First-principles data

We ran rVV10 on gamma-InSe (R3m) and found that its lowest zone-centre optic mode frequency (negative when imaginary) is 37.71 cm^-1.
We ran PBEsol+D3(BJ) on Cs₂AlH₅ (P4/mmm, no. 123) and found that its enthalpy of formation is -0.43 eV atom⁻¹.